Simulation summary

formula & symmetry & system & functional & remark & substitution energy [eV] \\
\hline
LaPd4Al & Cmmm, #65 & Hf_La center, 1 in 6 & HSE06 & - & 2.05 \\
CoGa2 & Fddd, #70 & Fe_Co center, 1 in 12 & r2SCAN+rVV10 & doubtful: it includes the strain energy of another functional's geometry & -0.03 \\
SrPdBi2O6 & R3, #146 & Si_Bi center (site 2 of 2), 1 in 8 & GGA-PBEsol & - & -2.28 \\
Ba2Ir2BSn2 & C2/m, #12 & Ru_Ir center, 1 in 8 & GGA-PBEsol & - & 0.71 \\